DFT results

hybrid DFT (HSE06) run on rhombohedral Mg4RhPd2Au (11-20) surface in R-3m, slab thickness = 6.7 Å finished: work function φ = 4.08 eV
hybrid DFT (HSE06) run on NbTi5C6 in C2/m finished: density of electronic states g(E) within roughly 0.4 eV on either side of the Fermi level = 0.152 states/eV per atom
DFT (PBEsol) run on MgZr2, (10-11) film, about 14 Å thick, with In for the outermost Mg finished: work function φ = 3.95 eV
DFT (LDA) run on squaric acid (C2HO2), bromine-on-oxygen substitution (BrO) (site 4 of 4), site fraction 1/16 (remark: doubtful: it includes the strain energy of another functional's geometry) finished: ΔE_sub = 4.30 eV
DFT (r2SCAN) run on MgSc4Ag, (101)-oriented film, about 13 Å thick, with zirconium in place of the outermost scandium finished: work function φ = 3.42 eV
DFT (PBEsol) run on chalcopyrite BeGeN2 (110) surface, slab thickness = 8.9 Å finished: electron affinity (EA) = 3.95 eV
DFT (PBEsol) run on K2HOCl in P21/m finished: calculated bandgap energy = 3.84 eV
DFT (r2SCAN) run on Li2MgIn in Fm-3m, (110) surface, 11.7 Å film finished: work function φ = 3.79 eV
DFT (r2SCAN) run on zinc-blende GaN in F-43m, Pt substituting for Ga, 1 in 27 finished: net spin magnetization integrated over the cell = 3 μ_B
r2SCAN+SOC run on rhombohedral InAlTe2 in R3m finished: E_form = -0.35 eV atom⁻¹
r2SCAN+D3(BJ)-ATM run on orthorhombic TaRhP (001) surface in Pnma, slab thickness = 10.7 Å finished: surface energy = 2.50 J/m^2
MACE-MPA-0 (machine-learned potential) run on tetragonal GeSiO4 in I4_1md, neutral silicon-on-germanium antisite (SiGe), supercell size: 48 atoms, reference: pure elements finished: defect formation enthalpy ΔHf = -2.92 eV
DFT (PBEsol) run on orthorhombic FeCo2B (010) surface in Pnma, slab thickness = 6.5 Å finished: magnetic moment per atom = 1.20 Bohr magnetons per atom
hybrid DFT (HSE06) run on V2Te3 in R-3 (remark: not the ground state; doubtful: the cell isn't fully relaxed) finished: atomic volume = 25.7 Å3/atom
GFN1-xTB (tight binding) run on tetragonal Al3GaP2As2 in I4/mmm finished: atomic volume = 17.2 Å3/atom
DFT (PBEsol) run on MnVP2O8F2 in P-1, neutral Mn-on-P antisite, 28-atom cell finished: net spin magnetization integrated over the cell = 10 μ_B, largest local magnetic moment (spin contribution) = 3.242 μ_B
r2SCAN+rVV10 run on Ba5AuAg4 in P4/mmm, (110) surface, 11.3 Å film finished: surface energy = 0.59 J/m^2
r2SCAN-L run on tetragonal In4SbSe3 (100) surface in I4/mmm, slab thickness = 14.7 Å finished: work function φ = 4.15 eV
M05 run on tetragonal Li2InAlSe4 in I-42m, lead-on-indium substitution (PbIn), site fraction 1/4 (remark: doubtful) finished: calculated largest energy gap near the Fermi level = 0.686 eV, net spin magnetization integrated over the cell = 0.500 μ_B, largest local magnetic moment (spin contribution) = 0.075 μ_B
hybrid DFT (HSE06) run on monoclinic Mg2HgSe3 in Cc finished: E_form = -1.04 eV atom⁻¹
DFT (LDA) run on Ti2InN MAX phase (10-10) surface, slab thickness = 10.6 Å (remark: doubtful: it includes the strain energy of another functional's geometry) finished: surface energy = 2.55 J/m^2
DFT (r2SCAN) run on monoclinic NbPt5Cu2 in C2/m, neutral niobium-on-platinum antisite (NbPt) (next to 4 Nb and 8 Pt), supercell size: 32 atoms, reference: pure elements finished: defect formation enthalpy ΔHf = -0.35 eV
v2-sregTM run on tetragonal Ta5Mo4Ni (101) surface in P4/mmm, slab thickness = 9.4 Å finished: density of electronic states g(E) within roughly 0.2 eV on either side of the Fermi level = 0.994 states/eV per atom
r2SCAN+rVV10 run on cubic Ti6Rh7Al16 in Fm-3m, nickel-on-rhodium substitution (NiRh) (site 1 of 2), site fraction 1/7 finished: ΔE_sub = 0.66 eV
DFT (r2SCAN) run on monoclinic Sc3BiSbTe in C2 finished: theoretical density = 6.287 g/cc, average nearest-neighbor distance = 2.938 angstrom, cell length a = 7.268 angstrom, length of lattice vector b = 12.60 angstrom, c = 7.261 angstrom, conventional unit-cell parameter β = 109.5 deg
PET-OMat-S (machine-learned potential) run on Zr2MoGe2 in P4/mbm finished: E_form = -0.67 eV atom⁻¹
MACE-MPA-0 (machine-learned potential) run on monoclinic MgRuO4 in P2/c finished: Hill-averaged shear modulus GH = 48.69 GPa, Young's modulus (Voigt–Reuss–Hill average) = 127.9 GPa, Poisson's ratio νH in the Hill approximation = 0.313, longitudinal acoustic velocity (polycrystalline average) = 6.173 km s⁻¹, transverse acoustic velocity vT in polycrystalline form = 3.220 km s⁻¹, elastic Debye temperature θD = 480.0 K
DFT (PBEsol) run on rhombohedral Pd3NiGa4 in R3, zinc-on-gallium substitution (ZnGa) (next to 6 Ga, 1 Ni and 6 Pd), x_Zn = 12.5% finished: density of electronic states g(E) within roughly 0.4 eV on either side of the Fermi level = 0.393 states/eV per atom
BEEF-vdW run on trigonal Pt2Bi3Te in P-3 finished: density of electronic states g(E) within roughly 0.4 eV on either side of the Fermi level = 0.490 states/eV per atom
hybrid DFT (HSE06) run on rhombohedral Mg3Zn4S2Se5 in R3m finished: cell length a = 4.043 angstrom, c = 69.69 angstrom
WC run on orthorhombic Y2PdGe (010) surface in Amm2, slab thickness = 5.8 Å finished: work function φ = 3.10 eV
hybrid DFT (HSE06) run on orthorhombic CaAg2GeF8 in Cmmm finished: calculated largest energy gap near the Fermi level = 3.675 eV, calculated electronic gap between occupied and empty levels = 3.675 eV